Simulation summary

Calculations on a Zn atom (bonded to 4 O; 3.58 Å from the defect) (the higher in coupling of 2 such) at interstitial H (charge -1; as H on metal; nearest metals Ga at 1.7 Å, In at 2.0 Å, In at 2.4 Å, In at 3.2 Å and Ga at 3.4 Å) in a-InGaZnO₄ (low density, 4.75 g/cc) with HSE06 on r2SCAN geometries (remark: such values missed their lab check; a learned potential made the glass; usually not the lowest form at this charge) yield a ⁶⁷Zn C_Q of 23.7 MHz.

With harmonic transition-state theory on r2SCAN+rVV10//rev-vdW-DF2, we obtain for Mo(CO)₄* dissociation into Mo(CO)₃* and CO* on Mo(321) (remark: the same calculation in rev-vdW-DF2 missed its lab check on barriers) a 200 °C forward rate constant, log10(k/s⁻¹) of 7.1, a 300 °C forward rate constant, log10(k/s⁻¹) of 8.0, a 400 °C forward rate constant, log10(k/s⁻¹) of 8.6 and a log₁₀(k_−1/s⁻¹), reverse step, per site with θ = 1 for each reacting adsorbate, T = 300 °C of 2.4.

With optB88-vdW//rev-vdW-DF2, we obtain for CH₃NH₂* dissociation into CH₃* and NH₂* on Ru(101̄1) (remark: not checked against measurements) a reaction energy with each species adsorbed separately of -0.70 eV.

With r2SCAN+rVV10, we obtain for a C atom (bonded to 3 H and C) of intact adsorbed HexSH on amorphous HfO₂ with 6.7 OH groups/nm² (0.84 nm⁻² coverage) (remark: one small patch, and a learned potential made the glass) a length of the C–H bond of 1.09 angstrom, a d(C–C) of 1.52 angstrom and a Δz above the uppermost heavy atom of the adsorbate-free surface of 0.3 angstrom.

With RPBE-D3//r2SCAN+rVV10, we obtain for C₂H₂ adsorbate on the (0001) surface of α-quartz SiO₂ with a geminal silanol coverage of 9.7 per nm² (molecular adsorption, coverage 0.70 nm⁻²) (remark: the same calculation in r2SCAN+rVV10 missed its lab check) an adsorption energy, defined as E(adsorbate/surface) − E(surface) − E(free adsorbate) of -0.21 eV.

Calculations on the reaction [C2H3O2]* + Hf(OiPr)4 → OiPr* + [C2H3O2]Hf(OiPr)3 (Hf(OiPr)4 = tetraisopropoxohafnium) at a full inhibitor layer of acetic acid (bound by AcOH + NH2* → C2H3O2* + NH3; 4.3 per nm²), less one molecule per cell, on amorphous Si₃N₄ surface with 4.3 NH₂ nm⁻² and 4.3 NH nm⁻² (in-plane cell area 1.16 nm²) with rev-vdW-DF2//r2SCAN+rVV10 (remark: not checked against measurements; its edge-sharing tetrahedra may be unusually reactive; one patch of a glass that a learned potential made; the slab has a lower form) yield an energy of the adsorbed products relative to the separated reactants of -1.01 eV and a ΔE, separated reactants → separated products of -0.41 eV.

With PBEsol on HSE06 geometries, we obtain for a substitutional chromium atom in elemental silicon (Si) (charge 0, spin 1, about Td symmetry, nucleus: Si with 4 Si at 2.35 to 2.36 Å, 3.87 Å from the atom with the most spin, mean of 12 alike) (remark: may be spin-contaminated) an atomic spin population (Voronoi partitioning) of -0.004 electrons.

Calculations on an ordered monolayer of the alcohol C4H10O (R-OH → RO* + ½ H2, R = butyl) on clean Cu(111) (coverage 5.21 molecules nm⁻², 2 per surface cell) with rev-vdW-DF2 (remark: this kind of calculation missed its lab check; such tilts were far too large) yield an average tilt of the tails away from the perpendicular to the surface of 32 degrees.

With DFT-r2SCAN, we obtain for an oxygen vacancy neighboring an oxygen vacancy in monoclinic gallium sesquioxide (on O bonded to 3 Ga at 1.91 Å on average and O bonded to 3 Ga at 1.87 Å on average, magnetization 1 μB per cell at charge +3 and 0 μB per cell at charge +2, not the lowest-energy form at charge +3) (remark: one charge is never the lowest (negative U); the pair isn't bound at some charges; one charge would lose its carrier to a band; from an extrapolated curve; such values missed their lab check) an energy released on relaxing charge state +3 from the equilibrium geometry of charge state +2 to its own of 0.97 eV and a mean number of phonons emitted (Huang–Rhys factor) on relaxing in charge state +3 from the charge +2 geometry of 40.

Calculations on CHCH₂CCCHCHC* dissociation to CHCHCCCHCHC* + H* at the (211) surface of iridium with harmonic transition-state theory on RPBE//rev-vdW-DF2 yield a 200 °C forward rate constant, log10(k/s⁻¹) of 7.4, a 300 °C forward rate constant, log10(k/s⁻¹) of 8.6, a 400 °C forward rate constant, log10(k/s⁻¹) of 9.4 and a log₁₀(k_−1/s⁻¹), reverse step, per site with θ = 1 for each reacting adsorbate, T = 300 °C of 4.4.

With B2GP-PLYP-D3(BJ)//ωB97X-D3(BJ), we obtain for the gas-phase dissociation Ge(OH)(OiPr) → Ge(OiPr) + OH (remark: not checked against measurements) a BDE at 0 K of 4.50 eV.

With RPBE ΔSCF on r2SCAN+rVV10 geometries, we obtain for a C atom (in C2H5; bonded to 3 H and C, and to W of the surface) of reacted ZnEt2 (split into C2H5Zn (on W) and C2H5 (on W)) on clean W(110) (0.88 nm⁻² coverage) (remark: not checked against measurements; other products may be lower) a C 1s binding energy shift relative to C bonded to 3 H and C in gas-phase diethylzinc, after adding the work function of the adsorbate-free surface of -0.67 eV.

Calculations on the Σ11 (77-1)/(-5-57)[1-10] asymmetric tilt grain boundary in rock-salt TiN with DFT-r2SCAN (remark: not checked against measurements) yield an ideal work of separation of 3.77 J/m².

With r2SCAN+rVV10, we obtain for a free-standing (10-10) film of 3 cation layers cut from wurtzite (P63mc) GaN (bare) (remark: not checked against measurements) an average net cation charge from Bader analysis in cation layer 1 from the surface, mean of both surfaces of 1.58 e and an average net cation charge from Bader analysis in cation layer 2 from the surface, mean of both surfaces of 1.60 e.

Calculations on the reaction AlCl* + H* → Al* + HCl* on Al/Rh-terminated RhAl(110) with RPBE//rev-vdW-DF2 (remark: this method puts whole depositions too far uphill) yield a reaction energy with each species adsorbed separately of 2.34 eV.

Calculations on the reaction Si2H6* → 2 SiH3* on Rh(111) precovered with 6.0 Cl per nm² (1.01 nm² cell) with RPBE//rev-vdW-DF2 (remark: a bond is so stretched that an adsorbate may be little more than its pieces; an adsorbed state may be short-lived; the path may rise further; only an estimate, as no saddle converged; further bonds break past the saddle; the top lies below the separated reactants or products) yield a reverse barrier height, Eb,rev, from products at infinite separation on the surface of 2.24 eV.

Calculations on a slab model of the tetragonal ZrO₂ (112) surface (P42/nmc, free-standing, 8 cation layers) (indices based on a 3.6 × 3.6 × 5.2 Å unit cell, bare surfaces) with one-shot HSE06 on r2SCAN+rVV10 orbitals and geometries (remark: not checked against measurements; it may have no barrier to the lower form; only metastable; the k-mesh can miss a band edge) yield an IP (average of both sides) of 6.32 eV, an EA (average of both surfaces) of 1.19 eV and a calculated band gap (counting any surface states) of 5.13 eV.

With DFT-r2SCAN, we obtain for an O atom (neighbours Zn at 1.93 Å (which has 4 O), Zn at 1.95 Å (4 O), Zn at 1.96 Å (3 O), In at 2.29 Å (6 O); 3.34 Å from the defect) at an O vacancy (charge +1; the missing O was bonded to 1 In and 2 Zn; nearest metals Zn at 1.7 Å, Zn at 1.9 Å, In at 2.4 Å, In at 3.4 Å and Zn at 3.6 Å) in non-crystalline In-Zn oxide of metal composition In:Zn = 1:1 (remark: not checked against measurements; a learned potential made the glass; it may ionize in a larger cell; this form is never the stable one in HSE06) a ¹⁷O a_iso of -34.8 MHz, a ¹⁷O hyperfine tensor eigenvalue closest to zero of -25.3 MHz, a principal ¹⁷O HFCC (middle in magnitude) of -25.5 MHz and a largest-magnitude principal value of the ¹⁷O hyperfine tensor of -53.6 MHz.

Calculations on the gas-phase dissociative electron attachment e⁻ + SbH2(SiMe3) → SbH2 + SiMe3⁻ with r2SCAN-D4//ωB97X-D3(BJ) (remark: not checked against measurements) yield a 0 K thermochemical threshold energy of 1.76 eV.

Calculations on a surface Co atom (bonded to 7 Si, and to S of the adsorbate; 0.3 Å below the adsorbate-free surface's top heavy atom) beside intact adsorbed H2S on CoSi₂(111) without adsorbates, its outer trilayer consisting of one Co plane between two Si planes (0.91 nm⁻² coverage) with r2SCAN on r2SCAN+rVV10 geometries (remark: at best metastable, as a reacted form is lower) yield an initial-state Bader charge of Co (no core hole) of -0.66 e and a Q_Bader of Co (final state, incl. core-hole charge) of -0.46 e.